Computed values

Within Hartree-Fock, WMo3SSe7 (P3m1) (remark: doubtful: the k-mesh, or the interpolation on it, may be too coarse) is found to have a calculated lowest direct band-gap energy E_dir of 3.431 eV.
tetragonal AgCuMgSnTe4 (No. 82) (-1% uniaxial strain along [001]) was studied in DFT-LDA (remark: doubtful: the gap is so narrow that the bands may be crossed or inverted), where its calculated lowest direct band-gap energy E_dir equals 0.033 eV.